Simulation summary

We ran r2SCAN+rVV10 on Si2Cl6 on clean CoSi2(111) with a Si-Co-Si trilayer termination (coverage 0.91 per nm², reacted: split into Si2Cl5 (on Co) and Cl (on Co and Si), 1 Si-Cl bond opened) (remark: not checked against measurements; other products may be lower) and found that its E_ads for reactive adsorption from the gas phase (negative if exothermic) is -1.59 eV.
When AlMe2Cl adsorbed on Si0.5Ge0.5(100)-(2×1), with one Cl on each dimer atom (coverage 0.82 per nm², reacted: split into AlCH3Cl2 (with Cl from the surface, on Cl) and CH3 (on Si), 1 Al-C bond opened) is calculated with HSE06-D3//r2SCAN+rVV10 (remark: not checked against measurements; one random arrangement of the alloy; counts from the monomer, though the vapour can be largely dimers; other products may be lower), the E_ads for reactive adsorption from the gas phase (negative if exothermic) is -1.53 eV.
We ran r2SCAN+rVV10 on MoF6 adsorbed on amorphous Al2O3 with 7.2 F per nm² (coverage 0.90 per nm², reacted: MoOF6 (with O from the surface, on Al)) (remark: not checked against measurements; one small patch, and a learned potential made the glass; the surface is metastable, as it has a lower form; other products may be lower) and found that its E_ads for reactive adsorption from the gas phase (negative if exothermic) is -2.58 eV.
When H2S adsorbate on a clean bixbyite Y2O3(111) slab (coverage 0.52 per nm², reacted: split into SH (on Y) and H (on O), 1 S-H bond opened) is calculated with RPBE-D3//r2SCAN+rVV10 (remark: not checked against measurements; other products may be lower), the E_ads for reactive adsorption from the gas phase (negative if exothermic) is -2.28 eV.
When H2Se adsorbed on bare Ru(0001) (coverage 0.99 per nm², reacted: split into Se (on Ru) and 2 × H (on Ru), 2 Se-H bonds opened) is calculated with rev-vdW-DF2 (remark: the same calculation in r2SCAN+rVV10 missed its lab check; other products may be lower), the E_ads for reactive adsorption from the gas phase (negative if exothermic) is -4.16 eV.
When acetylacetone (enol) adsorbed on hydroxylated monoclinic HfO2(-111), with 2.3 terminal OH and 2.3 bridging OH per nm² (coverage 0.76 per nm², reacted: split into C5H7O2 (on Hf) and H (on O), 1 O-H bond opened) is calculated with ωB97M-V//r2SCAN+rVV10 (remark: not checked against measurements; other products may be lower), the E_ads for reactive adsorption from the gas phase (negative if exothermic) is -2.15 eV.
When ClF3 on unpassivated AlN(10-10) (coverage 1.08 per nm², reacted: split into Cl (on N) and 3 × F (on Al), 3 Cl-F bonds opened) is calculated with r2SCAN+rVV10 (remark: not checked against measurements), the E_ads for reactive adsorption from the gas phase (negative if exothermic) is -11.28 eV.
When Hf(NEt2)4 adsorbed on α-cristobalite SiO2(101) with 4.9 single silanols per nm² (coverage 0.61 per nm², reacted: HfC16H41N4 (with H from the surface, on O)) is calculated with rev-vdW-DF2//r2SCAN+rVV10 (remark: the same calculation in r2SCAN+rVV10 missed its lab check; other products may be lower), the E_ads for reactive adsorption from the gas phase (negative if exothermic) is -1.64 eV.
When BCl3 on the clean rutile SnO2(110) surface (coverage 0.78 per nm², reacted: split into BCl2 (on O and Sn) and Cl (on Sn), 1 B-Cl bond opened) is calculated with rev-vdW-DF2//r2SCAN+rVV10 (remark: not checked against measurements; depends on the slab's thickness; other products may be lower), the E_ads for reactive adsorption from the gas phase (negative if exothermic) is -2.71 eV.
We ran r2SCAN+rVV10 on O3 on Ge(100)-(2×1) with each dimer atom capped by a single H (coverage 0.78 per nm², reacted: O3H (with H from the surface, on Ge)) (remark: not checked against measurements; other products may be lower) and found that its E_ads for reactive adsorption from the gas phase (negative if exothermic) is -2.84 eV.
We ran HSE06-D3//r2SCAN+rVV10 on HBr on unpassivated GaAs(110) (coverage 0.74 per nm², reacted: split into Br (on Ga) and H (on As), 1 Br-H bond opened) (remark: the same calculation in r2SCAN+rVV10 missed its lab check; other products may be lower) and found that its E_ads for reactive adsorption from the gas phase (negative if exothermic) is -1.33 eV.
When SiH(NMe2)3 adsorbed on amorphous InGaZnO4 with 6.9 OH per nm² (coverage 0.86 per nm², reacted: split into SiC6H18N3 (on O) and H (on Ga), 1 Si-H bond opened) is calculated with r2SCAN+rVV10 (remark: not checked against measurements; one small patch, and a learned potential made the glass; the surface is metastable, as it has a lower form; other products may be lower), the E_ads for reactive adsorption from the gas phase (negative if exothermic) is -2.26 eV.
We ran HSE06-D3//r2SCAN+rVV10 on SiCl4 adsorbed on bare zinc-blende ZnS(110) (coverage 0.82 per nm², reacted: split into SiCl3 (on S and Zn) and Cl (on Zn), 1 Si-Cl bond opened) (remark: the same calculation in r2SCAN+rVV10 missed its lab check; other products may be lower) and found that its E_ads for reactive adsorption from the gas phase (negative if exothermic) is -0.82 eV.
We ran RPBE-D3//r2SCAN+rVV10 on the ZrCl4/β-Ga2O3(010) adsorption system, bare surface (coverage 0.73 per nm², reacted: split into ZrCl3 (on Ga and O) and Cl (on Ga), 1 Zr-Cl bond opened) (remark: not checked against measurements; the surface is metastable, as it has a lower form; other products may be lower) and found that its E_ads for reactive adsorption from the gas phase (negative if exothermic) is -3.57 eV.
We ran HSE06-D3//r2SCAN+rVV10 on F2 on an initially clean TiO2(101) surface, anatase polymorph (coverage 0.86 per nm², reacted: split into 2 × F (on Ti), 1 F-F bond opened) (remark: not checked against measurements; other products may be lower) and found that its E_ads for reactive adsorption from the gas phase (negative if exothermic) is -3.29 eV.
We ran r2SCAN+rVV10 on Se(SiMe3)2 adsorbed on bare Cu(111) (coverage 0.67 per nm², reacted: split into SeSiC3H9 (on Cu) and SiC3H9 (on Cu), 1 Se-Si bond opened) (remark: this method missed its lab check; other products may be lower) and found that its E_ads for reactive adsorption from the gas phase (negative if exothermic) is -1.97 eV.
When SiH3(NEt2) adsorbed on bare RuAl(110) (coverage 1.00 per nm², reacted: split into SiC4H11N (on Al and Ru) and 2 × H (on Ru), 2 Si-H bonds opened) is calculated with vdW-DF2 (remark: the same calculation in r2SCAN+rVV10 missed its lab check; other products may be lower), the E_ads for reactive adsorption from the gas phase (negative if exothermic) is -2.04 eV.
We ran vdW-DF2 on BCl3 adsorbed on Mo(110), with half a layer of O in threefold hollows (2×1) (coverage 0.89 per nm², reacted: split into BCl2 (on Mo and O) and Cl (on Mo), 1 B-Cl bond opened) (remark: not checked against measurements; other products may be lower) and found that its E_ads for reactive adsorption from the gas phase (negative if exothermic) is -1.67 eV.
We ran rev-vdW-DF2 on XeF2 adsorbed on the clean Ti(0001) surface (coverage 0.84 per nm², reacted: split into Xe (unbound) and 2 × F (on Ti), 2 Xe-F bonds opened) (remark: the same calculation in r2SCAN+rVV10 missed its lab check; the program warned about an electronic state) and found that its E_ads for reactive adsorption from the gas phase (negative if exothermic) is -9.68 eV.
We ran RPBE on Cl2 adsorbed on TiN(111), with a full layer of NH in the places of the next N (coverage 1.08 per nm², reacted: split into 2 × Cl (on Ti), 1 Cl-Cl bond opened) (remark: not checked against measurements; an idealized termination) and found that its E_ads for reactive adsorption from the gas phase (negative if exothermic) is -2.61 eV.
When F2 adsorbed on Si(100)-(2×1) with one OH and one H per dimer, all OH on the same side of the row (coverage 0.85 per nm², reacted: split into 2 × F (on Si), 1 F-F bond opened) is calculated with HSE06-D3//r2SCAN+rVV10 (remark: not checked against measurements), the E_ads for reactive adsorption from the gas phase (negative if exothermic) is -7.97 eV.
When CO2 adsorbed on amorphous Si3N4 with 4.3 NH2 and 4.3 NH per nm² (coverage 0.86 per nm², reacted: CH2NO2 (with NH2 from the surface, on Si)) is calculated with rev-vdW-DF2//r2SCAN+rVV10 (remark: not checked against measurements; one small patch, and a learned potential made the glass; the surface is metastable, as it has a lower form; other products may be lower), the E_ads for reactive adsorption from the gas phase (negative if exothermic) is -0.65 eV.
We ran rev-vdW-DF2 on HCl adsorbed on the clean Ni(100) surface (coverage 1.04 per nm², reacted: split into Cl (on Ni) and H (on Ni), 1 Cl-H bond opened) (remark: the same calculation in r2SCAN+rVV10 missed its lab check; other products may be lower) and found that its E_ads for reactive adsorption from the gas phase (negative if exothermic) is -2.16 eV.
When GaCl3 adsorbed on the clean Co(0001) surface (coverage 1.19 per nm², reacted: split into GaCl (on Co) and 2 × Cl (on Co), 2 Ga-Cl bonds opened) is calculated with vdW-DF2 (remark: the same calculation in r2SCAN+rVV10 missed its lab check; counts from the monomer, though the vapour can be largely dimers; other products may be lower), the E_ads for reactive adsorption from the gas phase (negative if exothermic) is -2.35 eV.
We ran r2SCAN+rVV10 on COS on unpassivated NiAl(110) (coverage 1.08 per nm², reacted: split into CO (on Ni) and S (on Al and Ni), 1 S-C bond opened) (remark: this method missed its lab check; other products may be lower) and found that its E_ads for reactive adsorption from the gas phase (negative if exothermic) is -2.75 eV.
We ran HSE06-D3//r2SCAN+rVV10 on AlMe3 adsorbed on GaN(0001), with OH on three in four of the top Ga atoms and H2O on the rest (coverage 0.95 per nm², reacted: split into AlCH3 (on O) and C2H6 (unbound), 2 Al-C bonds opened and 1 C-C bond formed) (remark: not checked against measurements; electrons probably enter the slab's conduction band, so it's sensitive to the cell and method; the slab has an unscreened polarization field; counts from the monomer, though the vapour can be largely dimers; the surface is metastable, as it has a lower form; other products may be lower) and found that its E_ads for reactive adsorption from the gas phase (negative if exothermic) is -1.17 eV.
When ClF3 adsorbed on hydroxylated wurtzite ZnO(10-10), with 3.0 terminal OH, 3.0 bridging OH and 3.0 H2O per nm² (coverage 0.75 per nm², reacted: split into OFCl (with O from the surface, unbound) and 2 × F (on Zn), 2 Cl-F bonds opened) is calculated with ωB97M-V//r2SCAN+rVV10 (remark: not checked against measurements; other products may be lower), the E_ads for reactive adsorption from the gas phase (negative if exothermic) is -2.68 eV.